DFT-r2SCAN predicts that PtMoHf2Si2 (Pmn21) has a formation energy of -0.88 eV/atom.